Simulation summary

Compound	Space group	Case	Theory	Remark	Result	expt.
monoclinic BiSb3Se3Te3	Cm, #8	(010) facet, 8.3 Å slab	DFT (r2SCAN)	-	electron affinity 4.00 eV	-
rhombohedral molybdenum disulphide	-	isolated sheet, 5-layer slab	PBE+D3(BJ)	doubtful	electron affinity 4.54 eV	MoS2 (P63/mmc): electron affinity = 4 eV
hexagonal NbTiS4	P-6m2, #187	-	GFN1-xTB (tight binding)	doubtful: it relaxed to a cell whose proportions differ from the given one's by over 8%	density of states within about 0.4 eV of the Fermi level 0.886 states/eV per atom	-
baddeleyite-type TiO2	P21/c	(001) surface, 12.3 Å film	hybrid DFT (HSE06)	-	electron affinity 4.38 eV	TiO2 (phase not stated): electron affinity = 4.2 eV (approximate, solar cell photoanode)
HfZrSi2	-	thin (100)-oriented layer, ~11 Å thick, indexed on the ordered crystal's axes, outermost Zr replaced by Ti	DFT (PBEsol)	-	density of states within about 0.2 eV of the Fermi level 0.590 states/eV per atom	-
tantalum monocarbide	-	thin (11-20)-oriented layer, approximately 11 Å thick	DFT (PBE)	-	density of states within about 0.2 eV of the Fermi level 0.599 states/eV per atom	-
monoclinic Sc2InCu3O6	C2/m, #12	-	MACE-MPA-0+D3(BJ) (machine-learned potential)	-	shear modulus (Hill average) 37.45 GPa; Young's modulus (Hill average) 102.8 GPa; highest zone-centre vibration of the computed cell 653.0 cm⁻¹; energy of mixing from ScCuO2 and InCuO2 in the R-3m structure 26.55 meV/atom; Poisson's ratio (Hill average) 0.373; longitudinal speed of sound in a polycrystal 5.998 km/s	-
monoclinic lutetium tantalate	Pc, #7	(010) facet, 10.1 Å slab	DFT-LDA	-	ionization potential 7.62 eV	-
triclinic Zr2Br7Cl	P1, #1	-	DFT-LDA	doubtful	hole mass (harmonic mean over directions) 1.064 m_e	-
CuAl2-type AgIn2	-	(101) facet, 4.5 Å slab	WC	-	work function 3.94 eV	-
MnP-type PdSi	Pnma	(100) surface, 11.1 Å film	DFT-LDA	doubtful: it includes the strain energy of another functional's geometry	surface energy 2.06 J/m2	-
HfTiO4	C2/m	(100) surface, 5.0 Å film	DFT (PBE)	-	ionization potential 5.89 eV	-
monoclinic cobalt diphosphide	P2_1/c, #14	(010) facet, 11.1 Å slab	B3LYP	doubtful: the step to a band edge, which was taken from another method's bands, may not hold here	ionization potential 5.62 eV	-
monoclinic InGaO3	C2/m	-	DFT (PBE)	doubtful: it includes the strain energy of another functional's geometry	formation energy -1.71 eV/atom	-
orthorhombic InGa2N3	Cmc2_1, #36	-	PW91	-	calculated smallest direct gap 0.924 eV	-
trigonal potassium hexafluoroplatinate(IV)	P-3m1, #164	(10-10) facet, 10.2 Å slab	HSE06@PBE	-	calculated band gap 4.67 eV	-
monoclinic NaBiO2	C2/c, #15	(001) facet, 4.8 Å slab	DFT (PBE)	-	surface energy 0.26 J/m2	-
monoclinic LaCu2InO4	C2/m, #12	(010) facet, 7.3 Å slab	DFT (r2SCAN)	-	ionization potential 4.23 eV	-
trigonal HgZnTe2	P3m1, #156	Te-site P (PTe) (site 6 of 6), doped with 16.7% phosphorus	MS2	-	calculated gap between filled and empty levels 0.000 eV	-
orthorhombic InAlGaAs3	C222_1, #20	(110) facet, 16.5 Å slab	HSE06@PBE	-	ionization potential 4.96 eV	-
tetragonal WMo3	P4/mmm, #123	-	EAM (force field)	-	volume 15.8 Å³/atom	-
tetragonal TiHfCN	P4/mmm, #123	(110) facet, 8.9 Å slab	DFT (PBE)	-	work function 3.11 eV	-
trigonal Pb3S2Se	P-3m1, #164	Pb-site In (InPb) (next to 6 S), 1 out of 12	DFT (PBEsol)	-	substitution energy 0.51 eV	-
monoclinic Pb3SnO4	Pm, #6	-	rev-vdW-DF2	-	formation energy -1.29 eV/atom	-
CuIn2PS2	I-4m2	(100) surface, 8.0 Å film	DFT (PBEsol)	-	ionization potential 4.85 eV	-
Sn3Ge4Si3	Cm	neutral Si vacancy (next to 1 Ge and 3 Si), 30-atom cell, from the pure elements	DFT-LDA	doubtful: it includes the strain energy of another functional's geometry	formation energy 1.07 eV	-
Al2AsP	P3m1	neutral Al vacancy (next to 1 As and 3 P), 32-atom cell	DFT (PBE)	doubtful: the moment doesn't fit the electron count, so bands are partly filled on this k-mesh	net spin moment of the cell 1.417 μB; largest spin moment on one atom 0.141 μB	-
monoclinic GeSiO4	P2_1/c, #14	-	r2SCAN+D3(BJ)-ATM	-	volume 8.5 Å³/atom	-
beta-gallium(III) oxide	C2/m, #12	(100) facet, 11.9 Å slab	DFT (PBEsol)	-	mean distance to the nearest neighbour 1.865 Å; distance between the film's outermost nuclei 10.04 Å; shortest distance between two atoms 1.829 Å	-
ferrous sulfide	-	isolated sheet	DFT-LDA	-	work function 4.80 eV	-
rocksalt zirconium mononitride	Fm-3m, #225	(001) facet, 6.8 Å slab	DFT (r2SCAN)	-	mean distance to the nearest neighbour 2.229 Å; distance between the film's outermost nuclei 4.739 Å; shortest distance between two atoms 2.159 Å	-
2H-tungsten diselenide	-	neutral vacancy on the W sublattice (VW), tungsten-rich, 24 atoms/cell	optB88-vdW	doubtful: it includes the strain energy of another functional's geometry	formation energy 4.38 eV	-